We ran rev-vdW-DF2 on Mn2GeCl6 (P-31m) and found that its elastic stiffness c44 is 6.28 GPa, its maximum atom-resolved spin moment is 4.421 μB, its spin-orbit-induced magnetic anisotropy energy (positive for an easy axis) is 0.005 meV/atom, its E_MCA/V (easy axis positive) is 0.035 MJ/m³, its element-resolved orbital moment for the most magnetic element is 0.004 μB and its Poisson's ratio (Voigt–Reuss–Hill average) is 0.286. When Hf₃Ru₄Zn (R3̄m) (biaxial ε∥ = +3%, (0001) plane) is calculated with WC, the near-Fermi-level density of states (DOS, window half-width ≈ 0.2 eV) is 0.476 states/eV per atom.